When ordered CaZr0.5Ti0.5N2 in P2/m, no. 10 is calculated with HSE06, the calculated smallest direct gap is 1.06 eV and the bandgap calculated with spin–orbit coupling (SOC) is 1.06 eV. When ScMg3Zn8 in P3m1, no. 156 is calculated with r2SCAN, the DOS(EF) is 0.31 per eV per atom. When CdAsSe2Cl in C2/m, no. 12 is calculated with r2SCAN+rVV10, the ⟨q_Bader⟩(Cd) is 1.01 e, the ⟨q_Bader⟩(As) is 0.67 e, the ⟨q_Bader⟩(Se) is -0.51 e and the ⟨q_Bader⟩(Cl) is -0.64 e. When CsYMgSe3 in P21/m, no. 11 is calculated with r2SCAN+rVV10, the mean atoms-in-molecules (AIM) basin volume for Cs is 38.6 Å³, the mean atoms-in-molecules (AIM) basin volume for Y is 15.4 Å³, the mean atoms-in-molecules (AIM) basin volume for Mg is 6.3 Å³ and the mean atoms-in-molecules (AIM) basin volume for Se is 41.9 Å³. We ran r2SCAN+rVV10 on Na2HgOCl2 in Cmcm, no. 63 and found that its splitting of the top two valence bands is 0.00 eV. We ran r2SCAN+U on LiMnV(PO4)2F2 in P1, no. 1 and found that its energy above the convex hull is 3 meV/atom and its density is 3.31 g/cm³. We ran r2SCAN on Y3RhZn in Fmmm, no. 69 and found that its ρλ product along the least favorable axis is 38.5 ×10⁻¹⁶ Ω m². We ran r2SCAN on α-boron suboxide and found that its me* is 0.33 m_0.